First-principles data

r²SCAN predicts that In2CaBa2O6 (space group I4/mmm, no. 139) has a ΔE_f of -2.45 eV per atom.
r²SCAN gives RhZnF5 (space group C2/c, no. 15) a ΔE_f of -2.07 eV per atom.
r²SCAN gives AuV2Ti (space group Ama2, no. 40) a ΔE_f of -0.23 eV per atom.
r²SCAN gives BiZr5P2 (space group I4/mcm, no. 140) a ΔE_f of -1.07 eV per atom.
r²SCAN predicts that Ni5LaH7 (space group P63mc, no. 186) has a ΔE_f of -0.24 eV per atom.
r²SCAN predicts that CaIrIn3 (space group Pnma) has a ΔE_f of -0.47 eV per atom.
r²SCAN predicts that RhYLa2 (space group Cmcm, no. 63) has a ΔE_f of -0.43 eV per atom.
r²SCAN gives Pt7Rh4Ru (space group P-3m1, no. 164) a ΔE_f of 0.01 eV per atom.
r²SCAN gives hexagonal Co17Y2 a ΔE_f of -0.07 eV per atom.
r2SCAN+rVV10 gives TlK2TeS (space group P21/m, no. 11) a ΔE_f of -0.92 eV per atom.
r²SCAN gives Na7TaS6O24 (space group R-3, no. 148) a ΔE_f of -1.94 eV per atom.
r2SCAN+rVV10 predicts that C14H10FNO2 (space group P21, no. 4) has a ΔE_f of -0.16 eV per atom.